{"formula": "F_i in an a-HfO2 stack between TiN(001) electrodes with 5.2 O/nm² in excess", "case": "2.5 Å from the outermost atomic plane of the electrode at interface 1, 8.6×10¹³ cm⁻²", "xc": "HSE06", "remark": "one site in one model; includes a wider rearrangement of the stack; not checked against measurements", "formation energy at the metal gate Fermi level, chemical potential from F2 molecules [eV]": -2.37}